Simulation summary

Formula	Space group	Case	Functional	Remark	Result
CoSe4V2	#12	uniaxial [100] strain of +2%	rev-vdW-DF2	-	calculated band gap 0.00 eV
CuTa	#12	(010)-plane biaxial strain: +2%, cell clamped out of plane	PBE	-	density of states within about 0.2 eV of the Fermi level 0.759 states/eV per atom; energy relative to the unstrained cell 13.60 meV/atom; mean in-plane stress, positive in tension 6.769 GPa
Ga2InP2Sb	#156	-	PET-MAD-S 1.6 (machine-learned potential)	-	energy of formation -0.26 eV per atom
CuAu-ordered AlAs2Ga	-	+1% (001) biaxial strain	PBE	doubtful	mean electronic relative permittivity 12.43; long-wavelength refractive index (mean over directions) 3.526
BIn2P2Sb	#107	-	LDA	-	energy of formation 0.52 eV per atom
Ge7Si4Sn	#8	-	GFN1-xTB (tight binding)	without LO-TO splitting	top optical phonon 423 cm⁻¹
Al4P3As	I-42m	-	LDA	without LO-TO splitting	top optical phonon 438 cm⁻¹
GeMoSi3Ti3	#6	(001)-plane biaxial strain: +3%, cell clamped out of plane	PBEsol	-	density of states within about 0.2 eV of the Fermi level 0.719 states/eV per atom